r2SCAN+D3(BJ) predicts that a 2D sheet of WMoS₃Se in #8 (2-layer-thick film) has a cleaving energy of 0.48 J/m^2.